Simulation summary

DFT-PBEsol gives WSiC2 (P3m1) ([11-20] axis strained uniaxially by +1%) a DOS within ~0.2 eV of EF of 0.347 states/eV per atom.
DFT-PBEsol gives Al3As2Sb (P3m1) ([0001] axis strained uniaxially by -1.5%) a lowest optical phonon frequency at Γ (imaginary shown as negative) of 48.76 cm^-1.